{"compound": "Ta(CH3O)5/Al3Ta(110) (Al termination, CH3 precoverage 7.5 nm⁻²)", "system": "in-plane cell area 1.86 nm²", "method": "rev-vdW-DF2", "remark": "a rough estimate, and no saddle; the path's top lies elsewhere", "energy cost of forcing the molecule through the layer, with respect to the gas [eV]": 0.64}
{"compound": "SiH4 on Mo(110) with 8.9 preadsorbed Cl atoms per nm²", "system": "in-plane cell area 1.12 nm²", "method": "rev-vdW-DF2", "remark": "a rough estimate, and no saddle", "energy cost of forcing the molecule through the layer, with respect to the gas [eV]": 0.78}
{"compound": "Al(CH3)3 adsorbed on Al/Ni-terminated NiAl(110) precovered with 7.5 Cl per nm²", "system": "0.94 nm² cell", "method": "r²SCAN+rVV10//rev-vdW-DF2", "remark": "a rough estimate, and no saddle", "energy cost of forcing the molecule through the layer, with respect to the gas [eV]": -0.05}
{"compound": "Si2H6 on Si-terminated C54 TiSi2(111) with preadsorbed CH3CH(CH3)O (4.4 nm⁻²)", "system": "in-plane cell area 1.36 nm²", "method": "RPBE//rev-vdW-DF2", "remark": "the search may have missed a lower arrangement of the layer; a rough estimate, and no saddle", "energy cost of forcing the molecule through the layer, with respect to the gas [eV]": 1.54}
{"compound": "H2 adsorbed on Ir(111) precovered with 6.8 I per nm²", "system": "1.03 nm² cell", "method": "r²SCAN+rVV10//rev-vdW-DF2", "remark": "a rough estimate, and no saddle", "energy cost of forcing the molecule through the layer, with respect to the gas [eV]": 0.75}